Computed values

| crystal | space group | system | theory | E_bind (least tightly bound Li atom) [eV] | Li extraction potential at the weakest-binding occupied site [V] | partial atomic volume of the most easily extracted lithium atom [Å³] | change in total magnetic moment of the cell on removing one Li atom [μ_B] |
|---|---|---|---|---|---|---|---|
| lithium nitridovanadate (Li7VN4) | I-42m | element: Li | DFT (r2SCAN) | 2.35 | 2.35 | 0.3 | 1 |